With r²SCAN+rVV10, we obtain for polar orthorhombic (Pca21) HfO2 with Be on 3.12% of the cation sites and compensating vacancies on 1.56% of the O sites ((111) film at 0% biaxial strain, one quasi-random Hf31BeO63 cell, uniform polarization reversal with oxygen crossing the cation planes, through Pbcm) an average anion displacement relative to the cations of 0.723 Å and a mean effective charge of an anion over its switching displacement of -2.04 e.
Calculations on the gas-phase dissociation LaEt2(NH2) → LaEt(NH2) + C2H5 with B2GP-PLYP-D3(BJ)//ωB97X-D3(BJ) (remark: not checked against measurements) yield a D_0 of 2.56 eV.
With rev-vdW-DF2, we obtain for a single C adatom on monolayer WS2 (remark: the same calculation in r2SCAN+rVV10 missed its lab check on barriers; assumes that the spin changes freely along the path) an Ed (hopping, easiest direction) of 0.486 eV.
Calculations on a Ge atom (bonded to 2 Ge at 2.45 to 2.46 Å and 1 Si at 2.52 Å; 2.1 Å from the defect's centre; 6.3 Å into the Si0.5Ge0.5 from the interface) at a Ge vacancy (charge 0; 7.8 Å into the Si0.5Ge0.5 from the interface) in a stack of pseudomorphic Si0.5Ge0.5 on Si(001) with PBEsol ΔSCF on HSE06 geometries (remark: atoms' shifts narrowly missed their lab check; one small model of the interface) yield a Ge 2p core-level shift (CLS) from the mean binding energy inside the Si0.5Ge0.5 in the absence of the defect of -0.20 eV, an initial-state term of the Ge 2p XPS chemical shift, measured from the mean peak position within the Si0.5Ge0.5 layer of the defect-free model of 0.07 eV and a screening contribution to the Ge 2p core-level shift, referenced to the average inside the Si0.5Ge0.5 without the defect of -0.27 eV.
With r²SCAN+rVV10, we obtain for the reaction Sc (adatom) + Al (top layer) → Sc (top layer) + Al (adatom) (an adatom's exchange into the top layer) on adsorbate-free AlN(11-20) (A = 1.07 nm² per surface cell) a ZPE(final state) − ZPE(initial state) of -0.02 eV.
With r²SCAN+rVV10, we obtain for HfCp(NMe2)3 adsorbed on fluorinated bixbyite Y2O3(111), with 3.1 bridging F per nm² (coverage 0.52 per nm², intact) a surface preparation energy (distortion to the adsorption geometry) of 0.25 eV, a deformation energy of the adsorbate of 1.33 eV, an interaction energy of the deformed adsorbate and surface of -3.48 eV and an Ec^nl contribution to E_ads of -0.98 eV.
With RPBE on r²SCAN+rVV10 geometries, we obtain for ferroelectric orthorhombic (Pca2_1) Hf0.5Zr0.5O2(111) sandwiched between short-circuited Pt(111) electrodes (6 cation planes thick, ordered alloy, fcc Pt strained to fit the film, abrupt single-domain model, polarization counted from cubic fluorite, with 1/2 O removed and 1/2 N added for each outermost cation at its top interface) (remark: not checked against measurements; an electrode reconstructed; an energy is sensitive to the k-mesh) a [E(P↑) − E(P↓)]/A of -0.09 J m-2.
Calculations on a Sr atom occupying a Hf lattice site in polar orthorhombic hafnia (#29) (spin-polarized, total moment 2 μB at charge state +2 and 1 μB at charge state +1, not the lowest-energy structure but a metastable one at charge state +1) with r2SCAN (remark: the same atoms are lower as another defect; one charge would lose its carrier to a band; the host itself traps this carrier about as well; this method missed its lab check) yield a (2+/1+) double donor level above the valence band of -0.03 eV and a (2+/1+) double donor level below the conduction band of 4.97 eV.
Calculations on substitutional S in Ge (germanium) (N_defect = 1e20 cm^-3, charge state +2, free-carrier scattering omitted) with PBEsol (partly with r²SCAN force constants) + T-matrix and Boltzmann transport (remark: the same calculation in r2SCAN missed its lab check on dopants that give free carriers; from a small supercell, whose images affect the defect strongly; the host's gap nearly or wholly closes in this functional; the force constants are rough; sensitive to a small gap between the defect's levels) yield a LTC at 300 K with a 20 nm boundary MFP of 6.28 W/(m·K), a LTC at 300 K with a 100 nm boundary MFP of 12.5 W/(m·K) and a LTC at 300 K with a 1000 nm boundary MFP of 22.6 W/(m·K).
Calculations on an O atom (neighbours Ga at 1.88 Å (which has 4 O), In at 2.20 Å (5 O), In at 2.22 Å (6 O), In at 2.32 Å (6 O)) in amorphous In-Ga-Zn oxide (In:Ga:Zn = 4:1:1) (defect-free, quenched sample 7) with HSE06 ΔSCF on r²SCAN geometries (remark: not checked against measurements; a learned potential made the glass) yield an O 1s core-level binding energy shift relative to the O average in the defect-free film of 0.44 eV.
With optB86b-vdW on r²SCAN geometries, we obtain for interstitial Os (Os_i) diffusion in WSi2 (tungsten disilicide) (#139) (remark: not checked against measurements; may not be converged with the cell's size) a highest saddle-point energy along the Os diffusion path relative to bulk Os of 8.70 eV.
Calculations on Ti diffusion along the Σ11 (113)[1-10] symmetric tilt grain boundary in bcc Mo with r2SCAN (remark: this method missed its lab check) yield an E(substitutional Ti) − E(most stable Ti state there) of 0.00 eV and a relative energy of the Ti interstitial or interstitialcy, referenced to the most stable Ti state there of 1.32 eV.
Calculations on a Zn atom (bonded to 4 O; 3.78 Å from the defect) at an O vacancy (charge +2; the missing O was bonded to 1 Ga and 3 Zn; nearest metals Zn at 1.8 Å, Zn at 2.1 Å, Zn at 2.3 Å, Ga at 2.5 Å and Zn at 3.2 Å) in amorphous Ga-Zn oxide (Ga:Zn = 1:5) with r2SCAN (remark: not checked against measurements; a learned potential made the glass; without the cell's charged background, about 0.2 eV higher per unit of positive charge; with the core hole its sign may differ) yield an initial-state contribution to the Zn 1s binding energy shift from the average over Zn atoms in the defect-free film of 0.29 eV and a Zn 1s BE shift (initial state only, same atom, defective minus pristine) of 0.30 eV.
With rev-vdW-DF2 with HSE06 band edges, we obtain for a Ce atom occupying a Sc lattice site in Al7 N8 Sc1 (#8) (ordered alloy, chemical potentials referenced to the elemental phases) (remark: not checked against measurements) an E_form (EF at midgap) of 2.83 eV and a most stable charge state with the Fermi level at midgap of 1 e.
With HSE06+D3(BJ), we obtain for an O vacancy near the interface of amorphous HfO2 on monolayer WSe2 (6.3 Å deep in the a-HfO2 layer measured from interface 1, bonded to 3 Hf) (remark: one site in one model; one charge is only metastable; the glass itself may hold the carrier; a nearby site is lower; a lower state of another sort isn't counted; includes a wider rearrangement of the stack; not converged with the cell's size; a lower structure may be missing; this method missed its lab check; includes rebonding) a configuration coordinate displacement ΔQ for the +2/0 transition of 28.7 amu^½ Å.
Calculations on Zn on Ti's site in RuTi (Pm-3m) with r2SCAN (remark: not checked against measurements; may not be converged with the cell's size) yield a Zn impurity formation energy, referenced to bulk Zn and bulk Ti of 0.97 eV.